Within PBEsol, quasi-harmonic to first order, La3Si2As2 (R-3m) is found to have a mean linear thermal expansion at 300 K by PBEsol of 10.8 10⁻⁶/K, a mean linear thermal expansion from 300 to 1000 K by PBEsol of 11.3 10⁻⁶/K, a mean Grüneisen parameter at 300 K by PBEsol of 1.55 and a thermal pressure coefficient at 300 K by PBEsol of 2.44 MPa/K.
Within r2SCAN+rVV10, Li3CuCl4 (I4/mcm) is found to have a volume of 16.4 Å³/atom.
LiNiCuSi (F-43m) was studied in r2SCAN, where its phonon-limited resistivity at 300 K along the best direction in r2SCAN equals 6.20 μΩ cm, its ratio of the highest to the lowest resistivity by direction in r2SCAN equals 1, its phonon-limited resistivity at 77 K by Ziman's formula in r2SCAN equals 0.84 μΩ cm, its rise of the phonon-limited resistivity with temperature at 300 K equals 0.38 % per K, its Drude lifetime of the electrons at 300 K in r2SCAN equals 13.7 fs and its plasma energy in r2SCAN equals 7.60 eV.
Within r2SCAN, orthorhombic CuTe is found to have a magnetic moment of 0.00 μB/atom.
Sr2Hf(CN2)4 (C2/m) was studied in r2SCAN, where its volume equals 16.4 Å³/atom.
Within r2SCAN+rVV10, BiTeI (P-3m1) is found to have a density of 6.68 g/cm³, an energy above competing phases of -30 meV/atom and a cohesive energy of 2.58 eV/atom. Measurements on BiTeI (P3m1) find a density of 6.91 g/cm³.
BiTaS2 (P-6m2) was studied in r2SCAN+rVV10, where its formation energy equals -0.92 eV/atom.
Within r2SCAN+D4, 1T-TiTe2 (P-3m1) is found to have a magnetic moment of 0.00 μB/atom.
Within r2SCAN, Cs3Pb2F7 (Pc) is found to have an electronic permittivity of 2.61, a lowest optical vibration at Γ of 13 cm⁻¹, a highest vibration at Γ, with the longitudinal shift of 410 cm⁻¹ and a mean frequency of the polar vibrations of 83 cm⁻¹.
Within linear response in r2SCAN, Li3MgPb4 (Im-3m) is found to have an electron-phonon coupling λ of 0.97.
Hf2Ir2BiAs (P-4m2) was studied in r2SCAN+rVV10, where its magnetic moment equals 0.00 μB/atom.
Pd2Tl (P63/mmc) was studied in r2SCAN, from the Fermi surface, where its mean plasma frequency equals 5.26 eV.
Within PBEsol, Cu4Se3S (P-43m) is found to have a resistivity at 300 K of 26.9 μΩ cm.
Within r2SCAN, for the best-conducting or the mean polarisation, ThHg6 (P4/mmm) is found to have an energy of the lowest plasmon for the best-conducting or the mean polarisation of 8.80 eV.
θ-CuAl2 (I4/mcm) was studied in phonons alone in r2SCAN, at 300 K, where its mean free path of electrons at 300 K in r2SCAN equals 15.6 nm.
Within r2SCAN, Li2SrCu2As2 (R-3m) is found to have a volume of 17.8 Å³/atom.